Simulation summary

Tl2WCl6 (Fm-3m, No. 225) by PBE → ρ 5.236 g/cc, mean nearest-neighbour distance 2.640 Å, a-axis lattice constant 10.07 Å, Tl-site bond length averaged over the 12 nearest neighbours 3.564 Å; vs measured: a = 9.87 Å (K2PtCl6 type)
CdHgSeTe (R3m), +1% uniaxial strain along [0001] by r2SCAN → E_strained − E_unstrained 0.547 meV per atom, uniaxial stress (tension positive) 0.545 GPa
ReGe2 (I4/mmm, No. 139) by PET-MAD-S 1.6 (machine-learned potential) → formation energy per atom 0.29 eV atom⁻¹; vs measured: ReGe2 (phase not stated): formation enthalpy -8.37 kJ/mol (vapor-tension measurements)
BaCu3Ru4O12 (Im-3, No. 204) by PBE → cell volume per atom 10.7 Å³ per atom
AgTaO3 (Pm-3m) by r2SCAN → calculated direct band gap 2.608 eV
KNdVO4 (Pbcm, No. 57) by PBE+U → formation energy per atom -2.92 eV atom⁻¹
Mo2WS5Se (P3m1, No. 156) by PBE+D3(BJ) → calculated energy gap 0.72 eV
Al3V3N8 (P-6), +0.75% shear strain between [1-100] and [0001] by LDA (remark: doubtful) → D(E) averaged from about 0.4 eV below to about 0.4 eV above EF 0.166 states/eV per atom
Mg3CdZn2Se6 (P3m1), on the lattice of Mg3CdZn2S6 by HSE06@PBE → calculated energy gap 2.64 eV
GeSiO4 (Cmmm, No. 65), +2.4% uniaxial strain along [001], other dimensions held by rigid-ion Morse (force field) → lowest q = 0 optical phonon frequency ν_opt (minus sign if imaginary) 90.85 cm⁻¹
beta-molybdenum disilicide, +1.2% biaxial strain in the (0001) plane by PBEsol (remark: doubtful: the gap is so narrow that the bands may be crossed or inverted) → calculated direct band gap 0.436 eV
Mo2S2SeTe (P3m1, No. 156) by HSE06 → calculated direct band gap 1.584 eV
In2Ga3AlN6 (P3m1, No. 156) by r2SCAN → effective mass of electrons 0.15 m_0
2H-copper indium oxide (P6_3/mmc, No. 194), -3% biaxial strain in the (0001) plane by PET-OMAD-S (machine-learned potential) → lowest q = 0 optical phonon frequency ν_opt (minus sign if imaginary) 34.47 cm⁻¹
NaLiCrO4 (Cmcm, No. 63), +4.5% shear strain between [001] and [100] by optB88-vdW → E_strained − E_unstrained 2.353 meV per atom, tangential stress 1.313 GPa
NbMo2 (P-3m1, No. 164), on the lattice of WMo2 by PBE → D(E) averaged from about 0.2 eV below to about 0.2 eV above EF 0.511 states/eV per atom, avg. Fermi velocity vF 8.363 10⁵ m/s
Ru4SiGe3 (R3, No. 146) by PBE (remark: doubtful: it includes the strain energy of another functional's geometry) → formation energy per atom -0.33 eV atom⁻¹
Fe6SnGe2Si3 (P3m1, No. 156), +3.6% uniaxial strain along [0001], other dimensions held by SevenNet-0 (machine-learned potential) → E_strained − E_unstrained 13.05 meV per atom, uniaxial stress (tension positive) 8.108 GPa
Pd6Ge2Si (P-6, No. 174) by PET-OMat-S (machine-learned potential) (remark: without LO-TO splitting) → top zone-centre optical mode 303 cm⁻¹
tantala (Cmmm, No. 65) by r2SCAN+rVV10 (remark: doubtful) → effective mass of electrons 0.42 m_0
MnFePtNi (P4mm, No. 99) by PBEsol (remark: doubtful) → formation energy per atom -0.03 eV atom⁻¹
Zr2FeB2 (P4/mbm, No. 127) by WC → total magnetic moment per atom 0.05 μB per atom
GeSn5 (P3m1) by PBEsol → formation energy per atom 0.03 eV atom⁻¹
TaNb3P4 (C2, No. 5), +3% biaxial strain in the (001) plane, other dimensions held by PBEsol → E_strained − E_unstrained 40.52 meV per atom, avg. in-plane stress (+ = tension) 13.00 GPa